First-principles data

| formula | space group | case | theory | result | expt. |
|---|---|---|---|---|---|
| GaSb | - | uniaxial strain ∥ [110]: -0.75% | PBE | density 5.318 g/cm³; mean distance to the nearest neighbour 2.685 Å; shortest distance from Ga to its first shell of neighbours 2.685 Å; longest distance from Ga to its first shell of neighbours 2.690 Å; mean transverse strain 0.188 % | unstrained GaSb (cubic, F-43m): density 5.61 g/cm³ |
| GaAl3As3Sb | Pmm2 | - | PBEsol | bulk modulus 66 GPa | - |